Relaxed structures from a DFT study of Hf on Si's site at the perfect 60° dislocation in Si (Fd-3m)

They can include metastable forms and reference structures, such as a clean host or a free molecule. Learned potentials proposed many of the starting structures, and made any amorphous part.

The defect in the dipole's cell (HfSi575, charge +1, net moment 1 μB), relaxed in r2SCAN:
576
Lattice="18.2425 -18.9558 -1.0481 21.6862 18.9558 0.6063 0 0 15.3992" pbc="T T T"
Si 23.807 -0.381 -0.195
Si 25.945 0.48 -0.222
Si 17.618 -2.762 -0.064
Si 19.828 -16.2 0.011
Si 22.113 -15.397 0.023
Si 22.262 -5.911 0.047
Si 15.469 -3.603 0.005
Si 22.099 -3.547 -0.037
Si 24.302 -2.707 -0.032
Si 15.487 -15.418 0.075
Si 15.641 -13.07 0.139
Si 22.279 -13.026 0.072
Si 24.553 -12.258 0.112
Si 17.848 -12.244 0.09
Si 17.894 -9.885 0.107
Si 24.599 -9.858 0.108
Si 20.105 -9.077 0.082
Si 13.489 -6.852 0.145
Si 20.051 -6.714 0.05
Si 26.843 -6.615 0.121
Si 15.632 -5.959 0.086
Si 11.298 -3.181 0.141
Si 29.057 -3.247 0.139
Si 13.524 -9.176 0.174
Si 26.856 -9.052 0.168
Si 29.104 -5.738 0.189
Si 11.322 -9.93 0.34
Si 10.89 -0.933 0.331
Si 31.551 -2.577 0.384
Si 9.13 -6.148 0.481
Si 38.801 -0.424 0.517
Si 32.18 -0.247 0.55
Si 6.917 -6.795 0.602
Si 9.144 -3.862 0.588
Si 34.485 0.461 0.565
Hf 29.43 -0.228 0.725
Si 34.943 2.78 0.747
Si 4.995 -2.752 0.756
Si 30.73 3.701 0.877
Si 32.992 6.708 0.878
Si 5.437 -0.414 0.97
Si 7.711 0.31 1.039
Si 1.152 0.411 0.976
Si 30.775 6.011 0.995
Si 8.401 2.622 1.133
Si 28.603 9.854 1.136
Si 28.752 2.477 1.151
Si 10.84 3.297 1.341
Si 10.841 5.753 1.295
Si 26.466 6.771 1.322
Si 13.089 9.073 1.315
Si 26.414 9.097 1.3
Si 24.312 13.053 1.347
Si 17.675 5.917 1.429
Si 24.305 5.931 1.383
Si 13.094 6.644 1.358
Si 19.888 6.711 1.425
Si 19.84 9.075 1.398
Si 15.345 9.871 1.374
Si 22.053 9.874 1.371
Si 22.102 12.233 1.395
Si 15.396 12.267 1.376
Si 17.671 13.026 1.415
Si 24.464 15.407 1.42
Si 15.618 2.73 1.492
Si 22.312 2.756 1.528
Si 17.826 3.551 1.509
Si 24.471 3.58 1.46
Si 17.836 15.394 1.47
Si 20.124 16.189 1.478
Si 13.968 -0.458 1.673
Si 20.525 -0.406 1.719
Si 16.105 0.391 1.66
Si 22.701 0.416 1.724
Si 27.119 -0.059 1.815
Si 18.766 -15.395 1.947
Si 18.749 -3.564 1.878
Si 25.552 -3.412 1.923
Si 14.37 -2.81 1.924
Si 20.933 -2.752 1.865
Si 16.528 -16.231 1.974
Si 18.938 -13.032 2.003
Si 21.178 -12.225 1.997
Si 21.231 -9.853 2.006
Si 16.795 -9.096 2.036
Si 23.471 -9.053 2.022
Si 16.736 -6.743 2.011
Si 23.436 -6.663 1.984
Si 18.92 -5.924 1.966
Si 25.677 -5.822 2.023
Si 12.361 -3.915 2.045
Si 27.817 -2.489 2.03
Si 14.574 -12.261 2.071
Si 14.61 -9.926 2.097
Si 27.977 -9.905 2.11
Si 30.238 -6.594 2.143
Si 12.431 -6.199 2.121
Si 32.527 -5.86 2.245
Si 10.232 -9.187 2.3
Si 32.652 -3.47 2.31
Si 10.227 -6.883 2.362
Si 35.001 -2.751 2.356
Si 5.869 -5.972 2.549
Si 8.125 -2.955 2.547
Si 35.507 -0.421 2.458
Si 37.778 0.387 2.456
Si 31.057 0.691 2.538
Si 5.94 -3.645 2.649
Si 33.935 3.617 2.697
Si 10.844 -0.902 2.776
Si 31.729 2.926 2.797
Si 34.053 5.942 2.784
Si 2.194 -0.402 2.901
Si 4.481 0.405 2.938
Si 8.566 -0.672 2.959
Si 4.956 2.744 2.996
Si 29.717 6.781 2.956
Si 29.696 9.091 3.024
Si 7.302 3.47 3.06
Si 7.423 5.864 3.093
Si 27.765 3.481 3.152
Si 27.601 5.865 3.157
Si 9.71 6.611 3.196
Si 11.964 9.919 3.219
Si 25.323 9.909 3.213
Si 12.146 2.629 3.32
Si 14.284 5.885 3.303
Si 16.519 6.699 3.341
Si 23.195 6.723 3.306
Si 16.484 9.079 3.308
Si 23.143 9.077 3.287
Si 18.724 9.863 3.322
Si 18.778 12.232 3.337
Si 25.354 12.24 3.256
Si 21.02 13.028 3.33
Si 25.579 2.822 3.41
Si 14.392 3.5 3.38
Si 21.175 3.562 3.434
Si 21.008 5.92 3.355
Si 21.195 15.389 3.392
Si 23.44 16.214 3.372
Si 12.683 0.307 3.501
Si 18.989 2.754 3.454
Si 17.213 -0.419 3.626
Si 19.376 0.407 3.618
Si 23.876 -0.387 3.687
Si 22.106 -3.546 3.808
Si 17.63 -2.762 3.793
Si 24.322 -2.721 3.835
Si 26.021 0.515 3.759
Si 19.827 -16.197 3.863
Si 15.481 -15.424 3.908
Si 22.109 -15.391 3.872
Si 22.277 -13.023 3.92
Si 17.848 -12.247 3.936
Si 20.105 -9.078 3.928
Si 20.051 -6.713 3.894
Si 15.639 -5.955 3.94
Si 22.264 -5.911 3.895
Si 15.484 -3.6 3.85
Si 11.219 -3.005 3.854
Si 15.638 -13.072 3.975
Si 24.55 -12.255 3.957
Si 17.893 -9.886 3.953
Si 24.599 -9.859 3.955
Si 26.853 -9.054 4.013
Si 13.512 -6.873 4.049
Si 26.848 -6.621 3.968
Si 29.1 -5.731 4.034
Si 29.117 -3.269 3.996
Si 13.545 -9.182 4.054
Si 11.339 -9.906 4.198
Si 31.547 -2.626 4.229
Si 9.137 -6.109 4.314
Si 32.204 -0.32 4.289
Si 6.925 -6.777 4.438
Si 9.135 -3.809 4.409
Si 38.809 -0.429 4.374
Si 34.492 0.411 4.388
Si 5.019 -2.753 4.621
Si 34.943 2.742 4.575
Si 33.016 6.744 4.742
Si 1.139 0.415 4.82
Si 30.792 3.795 4.785
Si 5.537 -0.425 4.86
Si 30.802 6.088 4.864
Si 7.88 0.29 4.976
Si 8.434 2.629 4.994
Si 28.606 9.866 4.969
Si 10.848 5.758 5.148
Si 26.468 6.759 5.053
Si 26.419 9.091 5.086
Si 28.712 2.927 5.248
Si 10.856 3.305 5.199
Si 24.303 5.944 5.226
Si 13.098 6.648 5.208
Si 13.091 9.076 5.164
Si 19.839 9.076 5.248
Si 15.347 9.873 5.224
Si 22.053 9.876 5.219
Si 22.103 12.236 5.245
Si 15.398 12.267 5.228
Si 24.316 13.053 5.203
Si 15.606 2.731 5.337
Si 24.451 3.599 5.316
Si 17.672 5.915 5.279
Si 19.886 6.711 5.275
Si 17.673 13.022 5.266
Si 17.844 15.387 5.324
Si 24.478 15.409 5.282
Si 20.126 16.186 5.328
Si 22.302 2.759 5.368
Si 17.821 3.547 5.357
Si 13.835 -0.5 5.495
Si 16 0.382 5.493
Si 20.529 -0.41 5.557
Si 22.688 0.417 5.554
Si 18.757 -3.567 5.729
Si 20.94 -2.754 5.714
Si 27.254 -0.32 5.69
Si 16.518 -16.231 5.819
Si 18.759 -15.401 5.799
Si 21.17 -12.236 5.848
Si 23.416 -6.697 5.834
Si 18.93 -5.925 5.816
Si 12.29 -3.739 5.809
Si 25.539 -3.501 5.791
Si 14.374 -2.808 5.761
Si 18.931 -13.039 5.854
Si 14.601 -12.273 5.925
Si 21.219 -9.867 5.855
Si 16.805 -9.093 5.887
Si 23.458 -9.077 5.872
Si 16.747 -6.738 5.861
Si 12.387 -6.064 5.938
Si 25.651 -5.881 5.873
Si 27.788 -2.634 5.863
Si 14.633 -9.947 5.955
Si 27.977 -9.903 5.958
Si 30.236 -6.597 5.987
Si 10.241 -9.147 6.144
Si 32.528 -5.87 6.103
Si 10.222 -6.845 6.205
Si 32.661 -3.485 6.153
Si 35.005 -2.757 6.209
Si 35.516 -0.428 6.3
Si 37.785 0.384 6.313
Si 31.408 0.646 6.257
Si 5.888 -5.971 6.4
Si 8.187 -2.956 6.418
Si 29.122 0.867 6.386
Si 5.985 -3.638 6.511
Si 34.008 3.628 6.539
Si 31.822 2.936 6.635
Si 34.08 5.953 6.632
Si 2.171 -0.4 6.735
Si 4.44 0.415 6.749
Si 4.954 2.748 6.837
Si 29.708 6.847 6.811
Si 8.766 -0.729 6.915
Si 7.301 3.484 6.9
Si 7.421 5.873 6.937
Si 29.703 9.146 6.873
Si 27.509 6.145 7.022
Si 9.709 6.616 7.043
Si 25.344 9.874 7.046
Si 27.574 3.862 7.053
Si 23.148 9.084 7.136
Si 11.965 9.92 7.069
Si 25.374 12.219 7.096
Si 12.15 2.6 7.179
Si 25.552 2.795 7.241
Si 14.39 3.492 7.234
Si 14.282 5.879 7.155
Si 21.015 5.921 7.202
Si 16.517 6.695 7.192
Si 23.202 6.734 7.154
Si 16.482 9.076 7.158
Si 18.722 9.861 7.174
Si 18.776 12.229 7.189
Si 21.016 13.025 7.181
Si 21.188 15.385 7.243
Si 23.427 16.215 7.217
Si 18.989 2.756 7.301
Si 21.174 3.562 7.282
Si 17.204 -0.415 7.441
Si 12.747 0.284 7.424
Si 19.375 0.407 7.447
Si 23.812 -0.399 7.509
Si 25.951 0.448 7.499
Si 17.622 -2.756 7.634
Si 19.83 -16.203 7.714
Si 22.113 -15.401 7.724
Si 20.047 -6.719 7.748
Si 22.258 -5.92 7.746
Si 15.474 -3.595 7.704
Si 22.1 -3.556 7.66
Si 24.307 -2.733 7.677
Si 15.491 -15.43 7.769
Si 15.644 -13.079 7.835
Si 22.277 -13.031 7.772
Si 24.55 -12.265 7.811
Si 17.849 -12.248 7.789
Si 17.893 -9.888 7.805
Si 24.595 -9.869 7.807
Si 20.103 -9.082 7.78
Si 13.501 -6.831 7.843
Si 26.843 -6.64 7.82
Si 15.641 -5.947 7.785
Si 29.099 -3.3 7.844
Si 11.298 -3.177 7.841
Si 13.544 -9.149 7.873
Si 26.851 -9.066 7.865
Si 29.097 -5.75 7.888
Si 11.345 -9.879 8.04
Si 10.889 -0.929 8.03
Si 31.544 -2.628 8.065
Si 9.13 -6.143 8.179
Si 38.813 -0.429 8.237
Si 32.242 -0.323 8.189
Si 34.516 0.4 8.241
Si 6.916 -6.788 8.301
Si 9.145 -3.858 8.287
Si 34.959 2.735 8.431
Si 4.995 -2.756 8.455
Si 30.804 3.844 8.583
Si 33.03 6.772 8.577
Si 5.433 -0.416 8.671
Si 7.707 0.308 8.738
Si 1.158 0.408 8.687
Si 30.816 6.128 8.693
Si 29.053 0.903 8.838
Si 8.399 2.621 8.833
Si 28.6 9.863 8.834
Si 28.644 3.153 8.958
Si 10.84 3.296 9.04
Si 10.841 5.752 8.994
Si 26.436 6.817 8.992
Si 13.089 9.071 9.014
Si 26.401 9.13 8.985
Si 24.317 13.04 9.041
Si 17.677 5.922 9.129
Si 24.293 5.941 9.079
Si 13.094 6.643 9.057
Si 19.891 6.714 9.123
Si 19.842 9.077 9.098
Si 15.347 9.865 9.077
Si 22.056 9.878 9.07
Si 22.103 12.235 9.094
Si 15.399 12.257 9.082
Si 17.673 13.02 9.12
Si 24.466 15.398 9.118
Si 15.62 2.734 9.192
Si 22.294 2.755 9.224
Si 17.829 3.556 9.209
Si 24.442 3.59 9.151
Si 17.844 15.386 9.179
Si 20.128 16.186 9.185
Si 13.968 -0.453 9.373
Si 20.515 -0.41 9.414
Si 27.178 -0.289 9.436
Si 16.105 0.395 9.36
Si 22.685 0.413 9.411
Si 18.764 -15.4 9.648
Si 18.749 -3.565 9.576
Si 25.536 -3.493 9.634
Si 14.374 -2.803 9.624
Si 20.931 -2.755 9.561
Si 16.528 -16.238 9.673
Si 18.933 -13.038 9.704
Si 21.171 -12.236 9.697
Si 21.22 -9.867 9.705
Si 16.798 -9.096 9.736
Si 23.457 -9.076 9.721
Si 16.737 -6.742 9.71
Si 23.417 -6.696 9.683
Si 18.92 -5.925 9.665
Si 25.65 -5.877 9.719
Si 12.364 -3.906 9.745
Si 27.775 -2.601 9.693
Si 14.583 -12.26 9.767
Si 14.615 -9.923 9.794
Si 27.974 -9.913 9.81
Si 30.231 -6.612 9.837
Si 12.437 -6.188 9.821
Si 10.241 -9.162 10.002
Si 32.521 -5.876 9.952
Si 32.642 -3.492 9.994
Si 31.159 0.712 9.997
Si 10.232 -6.863 10.065
Si 34.989 -2.758 10.059
Si 8.126 -2.955 10.248
Si 35.494 -0.428 10.168
Si 37.768 0.382 10.173
Si 5.87 -5.973 10.252
Si 5.941 -3.645 10.35
Si 31.762 2.938 10.45
Si 33.965 3.618 10.366
Si 10.843 -0.899 10.475
Si 34.063 5.947 10.472
Si 2.194 -0.407 10.611
Si 4.481 0.402 10.643
Si 8.566 -0.672 10.659
Si 4.955 2.741 10.698
Si 29.723 6.825 10.665
Si 29.703 9.127 10.731
Si 7.3 3.467 10.761
Si 7.421 5.86 10.793
Si 27.545 6.069 10.902
Si 9.709 6.606 10.896
Si 11.963 9.91 10.921
Si 25.324 9.906 10.925
Si 12.147 2.63 11.02
Si 27.616 3.756 10.951
Si 14.285 5.886 11.004
Si 16.521 6.699 11.044
Si 23.194 6.73 11.007
Si 16.485 9.079 11.013
Si 23.142 9.081 10.989
Si 18.726 9.862 11.026
Si 18.78 12.23 11.042
Si 25.355 12.237 10.96
Si 21.022 13.027 11.034
Si 25.541 2.808 11.088
Si 14.393 3.502 11.081
Si 21.174 3.564 11.137
Si 21.008 5.921 11.056
Si 21.195 15.387 11.1
Si 23.442 16.207 11.075
Si 12.684 0.309 11.202
Si 18.99 2.755 11.156
Si 17.212 -0.418 11.326
Si 19.374 0.408 11.316
Si 26.03 0.493 11.324
Si 23.878 -0.386 11.354
Si 15.486 -3.598 11.55
Si 22.097 -3.551 11.508
Si 17.631 -2.761 11.492
Si 24.308 -2.729 11.52
Si 19.822 -16.2 11.565
Si 15.473 -15.43 11.602
Si 22.105 -15.394 11.574
Si 22.274 -13.027 11.621
Si 17.843 -12.251 11.637
Si 20.102 -9.082 11.629
Si 20.047 -6.717 11.595
Si 15.642 -5.952 11.64
Si 22.259 -5.917 11.593
Si 11.22 -3.001 11.555
Si 15.633 -13.076 11.674
Si 24.546 -12.262 11.658
Si 17.89 -9.89 11.655
Si 24.593 -9.868 11.655
Si 26.847 -9.067 11.714
Si 13.516 -6.869 11.748
Si 26.835 -6.643 11.667
Si 29.084 -5.755 11.729
Si 29.075 -3.308 11.672
Si 13.551 -9.178 11.752
Si 11.346 -9.897 11.895
Si 31.49 -2.64 11.894
Si 9.139 -6.104 12.019
Si 32.024 -0.31 11.951
Si 6.927 -6.771 12.146
Si 9.137 -3.804 12.112
Si 38.793 -0.427 12.089
Si 34.38 0.418 12.052
Si 5.021 -2.753 12.323
Si 34.932 2.735 12.257
Si 33.028 6.754 12.431
Si 1.129 0.413 12.528
Si 30.839 3.805 12.451
Si 5.541 -0.426 12.562
Si 30.818 6.098 12.556
Si 7.883 0.289 12.677
Si 8.434 2.628 12.695
Si 28.608 9.874 12.684
Si 10.848 5.758 12.85
Si 26.451 6.805 12.841
Si 26.411 9.125 12.831
Si 28.705 3.1 12.884
Si 10.856 3.305 12.9
Si 24.299 5.948 12.928
Si 13.098 6.647 12.911
Si 13.09 9.075 12.867
Si 15.346 9.873 12.93
Si 22.055 9.874 12.924
Si 22.105 12.234 12.948
Si 15.395 12.269 12.935
Si 24.318 13.048 12.91
Si 15.607 2.73 13.039
Si 24.455 3.602 13.012
Si 17.673 5.913 12.981
Si 19.888 6.708 12.979
Si 19.841 9.073 12.951
Si 17.67 13.024 12.971
Si 17.832 15.391 13.028
Si 24.481 15.405 12.985
Si 20.117 16.187 13.034
Si 22.305 2.761 13.075
Si 17.822 3.545 13.06
Si 13.836 -0.501 13.196
Si 16.001 0.38 13.194
Si 22.697 0.421 13.237
Si 20.536 -0.407 13.251
Si 27.174 -0.305 13.306
Si 18.756 -3.567 13.431
Si 20.937 -2.752 13.413
Si 16.502 -16.229 13.52
Si 18.75 -15.402 13.499
Si 21.168 -12.237 13.549
Si 23.414 -6.695 13.534
Si 18.929 -5.925 13.517
Si 12.29 -3.743 13.509
Si 25.518 -3.495 13.484
Si 14.374 -2.81 13.462
Si 27.76 -2.607 13.527
Si 18.927 -13.04 13.554
Si 14.595 -12.276 13.624
Si 21.218 -9.867 13.556
Si 16.802 -9.095 13.588
Si 23.457 -9.076 13.572
Si 16.745 -6.74 13.562
Si 12.386 -6.069 13.638
Si 25.648 -5.876 13.569
Si 14.629 -9.951 13.656
Si 27.975 -9.902 13.66
Si 30.233 -6.591 13.681
Si 10.242 -9.156 13.845
Si 32.518 -5.849 13.804
Si 32.625 -3.45 13.833
Si 10.222 -6.852 13.907
Si 34.977 -2.742 13.908
Si 28.984 1.009 13.855
Si 35.42 -0.401 13.986
Si 37.729 0.392 14.01
Si 31.308 0.676 13.963
Si 5.887 -5.969 14.106
Si 8.188 -2.955 14.121
Si 5.986 -3.637 14.214
Si 34.009 3.622 14.222
Si 31.822 2.94 14.328
Si 34.073 5.945 14.327
Si 2.175 -0.4 14.433
Si 4.443 0.416 14.449
Si 4.955 2.749 14.538
Si 29.718 6.826 14.517
Si 8.769 -0.73 14.617
Si 7.301 3.485 14.601
Si 7.421 5.874 14.638
Si 29.707 9.128 14.578
Si 9.709 6.617 14.746
Si 27.537 6.079 14.768
Si 23.148 9.08 14.841
Si 11.963 9.922 14.773
Si 25.34 9.885 14.782
Si 25.372 12.226 14.814
Si 12.149 2.598 14.88
Si 25.586 2.821 14.929
Si 14.389 3.49 14.935
Si 27.687 3.776 14.872
Si 14.281 5.877 14.856
Si 21.016 5.917 14.907
Si 16.516 6.693 14.893
Si 23.203 6.728 14.862
Si 16.482 9.074 14.86
Si 18.721 9.86 14.874
Si 18.776 12.227 14.889
Si 21.016 13.024 14.881
Si 21.188 15.384 14.942
Si 23.426 16.216 14.916
Si 18.991 2.752 15.005
Si 21.178 3.558 14.989
Si 17.208 -0.418 15.142
Si 12.747 0.282 15.125
Si 19.383 0.403 15.147
